Calculations on layered hexagonal (held flat) AlN with P on 2.08% of the anion sites (stress-free, Al48PN47 cell) with DFT-PBEsol (remark: not checked against measurements) yield an a-axis lattice constant of 3.315 Å and a c of 4.185 Å.
Calculations on AlN in the flat-layer P6_3/mmc-type hexagonal structure (planarity imposed), with Zn on 16.7% and Zr on 16.7% of cation sites (clamped to the wurtzite phase's (0001) plane at 0% biaxial strain, one quasi-random Al32Zn8Zr8N48 cell) with DFT (LDA) (remark: not checked against measurements) yield an a-axis lattice constant of 3.200 Å and a c of 4.577 Å.
With DFT (r2SCAN), we obtain for sphalerite-type Al0.75Sc0.25N with As on 4.17% of the anion positions (stress-free, one quasi-random Al36Sc12N46As2 cell) (remark: not checked against measurements) an a-axis lattice constant of 4.546 Å.
With DFT-PBEsol, we obtain for a (001) superlattice of anatase TiO2 and SnO2 (5 and 1 cation planes in turn, stress-free, space group I-4m2, the ideal anatase cell's axes a ≤ b) (remark: not checked against measurements) an a-axis lattice constant of 3.794 Å, a unit cell parameter b of 3.794 Å, a lattice constant c of 9.793 Å and a volume per formula unit of 35.24 Å3.
Calculations on rs-Al0.75Sc0.25N doped with 2.08 cation% Si and 2.08 anion% C (stress-free, one quasi-random Al35Sc12SiCN47 cell) with DFT (r2SCAN) (remark: not checked against measurements) yield an a-axis lattice constant of 4.177 Å.
With DFT-PBEsol, we obtain for vacancy-compensated Ge-doped ZnO in the layered hexagonal phase, kept flat, with 2.08% Ge and 2.08% vacancies per cation site (stress-free, one quasi-random Zn46GeO48 cell) (remark: not checked against measurements) an a-axis lattice constant of 3.412 Å and a c of 4.476 Å.